| compound | case | theory | remark | Eth (thermochemical, 0 K) [eV] |
|---|---|---|---|---|
| gas-phase ion-pair formation e⁻ + SiH3CH2SiH2Me → CH3SiH2CH2SiH2⁺ (rearranged) + H⁻ + e⁻ | parent molecule: 1,3-disilabutane | ωB97M-V//ωB97X-D3(BJ) | not checked against measurements | 9.33 |
| the gas-phase dissociative ionization e⁻ + GeClI → GeCl + I⁺ + 2 e⁻ | - | r2SCAN-D4//ωB97X-D3(BJ) | not checked against measurements | 13.22 |
| the gas-phase dissociative electron attachment e⁻ + Ga(iPr) → Ga⁻ + iPr | - | CCSD(T)//ωB97X-D3(BJ) | not checked against measurements; an atom's spin-orbit lowering may be too small | 2.02 |
| gas-phase ion-pair formation e⁻ + BCl2(OEt) → BCl(OEt)⁺ + Cl⁻ + e⁻ | - | ωB97M-V//ωB97X-D3(BJ) | not checked against measurements | 7.92 |
| gas-phase ion-pair formation e⁻ + IrCp(CO)(SMe2) → Ir(CO)(SMe2)⁺ + Cp⁻ + e⁻ | - | r2SCAN-D4//ωB97X-D3(BJ) | not checked against measurements; a ground state's spin is unsure | 9.10 |
| gas-phase dissociative ionization e⁻ + WCl5(PMe3) → WCl5 + PMe3⁺ + 2 e⁻ | - | r2SCAN-D4//ωB97X-D3(BJ) | not checked against measurements | 9.03 |
| gas-phase dissociative ionization e⁻ + Ga(NMe3) → Ga + NMe3⁺ + 2 e⁻ | - | ωB97M-V//ωB97X-D3(BJ) | not checked against measurements | 8.16 |
| the gas-phase dissociative ionization e⁻ + PtOBr → PtBr⁺ + O + 2 e⁻ | - | CCSD(T)//ωB97X-D3(BJ) | not checked against measurements; some of this molecule's thresholds have a large triples correction; a ground state's spin is unsure | 13.30 |
| gas-phase ion-pair formation e⁻ + Ru(EtCp)Et(CO) → Ru(EtCp)Et⁻ + CO⁺ + e⁻ | - | r2SCAN-D4//ωB97X-D3(BJ) | not checked against measurements | 15.90 |
| gas-phase dissociative ionization e⁻ + Ge(OH)(dmamp) → Ge(OH) + dmamp⁺ (rearranged) + 2 e⁻ | dmamp: 1-dimethylamino-2-methyl-2-propoxo | ωB97M-V//ωB97X-D3(BJ) | not checked against measurements | 9.14 |
| electron-impact ion-pair formation from gas-phase SnHBr₃ giving SnBr₃⁺ and H⁻ | - | B2GP-PLYP-D3(BJ)//ωB97X-D3(BJ) | not checked against measurements | 10.42 |
| the gas-phase dissociative electron attachment e⁻ + GaMe2(O2CH) → GaMe2 + O2CH⁻ | - | CCSD(T)//ωB97X-D3(BJ) | not checked against measurements | 1.72 |
| the gas-phase dissociative electron attachment e⁻ + IrHF2 → IrF2⁻ + H | - | B2GP-PLYP-D3(BJ)//ωB97X-D3(BJ) | not checked against measurements | 0.00 |
| the gas-phase dissociative ionization e⁻ + Hf(NMe2)3(OEt) → Hf(NMe2)3 + OEt⁺ (rearranged) + 2 e⁻ | - | B2GP-PLYP-D3(BJ)//ωB97X-D3(BJ) | not checked against measurements | 11.65 |
| the gas-phase ion-pair formation e⁻ + ScF2 → ScF⁺ + F⁻ + e⁻ | - | PBE0-D3(BJ)//ωB97X-D3(BJ) | not checked against measurements | 9.64 |
| dissociative electron capture by CF₃CH₂CH₃ in the gas phase giving CF₃ + C₂H₅⁻ | parent molecule: 1,1,1-trifluoropropane | ωB97M-V//ωB97X-D3(BJ) | not checked against measurements | 4.61 |